Calculated properties

With PET-MAD-S 1.6 (machine-learned potential), we obtain for Al<sub>6</sub>Ru<sub>3</sub>Ti<sub>2</sub>Hf (space group Imm2, #44) a speed of sound (shear waves, polycrystal) of 2.851 km s⁻¹ and an elastic-constant Debye temperature T<sub>D</sub> of 387.9 K.

Calculations on Sn<sub>3</sub>V (space group I4/mmm, #139) with HSE06 yield a volume per atom of 23.5 Å³ per atom.

With PBEsol, we obtain for Bi<sub>2</sub>Cd<sub>2</sub>Ra (space group P-3m1, #164) a single-crystal elastic constant C33 of 54.27 GPa, a single-crystal elastic constant C44 of 0.40 GPa and a Voigt-Reuss-Hill Poisson ratio ν<sub>VRH</sub> of 0.421.

Calculations on GaW<sub>3</sub> (space group Pm-3n, #223) with r²SCAN yield a mass per unit volume of 16.79 g/cm3, a nearest-neighbor distance averaged over all atoms of 2.559 Å, a unit-cell parameter a of 4.972 Å and an average distance from the Ga site to its 12 nearest neighbors of 2.779 Å.

Calculations on GaMg<sub>7</sub> (space group Fm-3m, #225) with r2SCAN-L yield a volume per atom of 20.9 Å³ per atom.

Calculations on AlZnNO (space group Pmc2<sub>1</sub>, #26) with PBEsol yield a volume per atom of 11.0 Å³ per atom.

Calculations on Zn<sub>2</sub>SrGeP (space group I4mm, #107) with optB88-vdW yield a density of states N(E) averaged over approximately E<sub>F</sub> ± 0.2 eV of 0.214 states/eV per atom.

With optB86b-vdW, we obtain for PbRb<sub>2</sub>Cl<sub>6</sub> (space group P-3m1, #164) (remark: doubtful) a harmonic average of the effective mass of holes over crystal directions of 1.526 m_0.